{"compound": "bare RuAl(110)", "system": "C atom (bonded to H and 2 C, and to Ru of the surface) of intact adsorbed NiCp2, coverage 1.00 per nm²", "method": "r2SCAN+rVV10", "remark": "partly dissociated, with a bond stretched by over 18%", "d(C–H) [Å]": 1.09, "bond length d(C-C) [Å]": 1.46, "adsorbate–surface C–Ru bond length [Å]": 2.26, "z coordinate relative to the highest non-hydrogen atom of the slab without adsorbate [Å]": 2.3}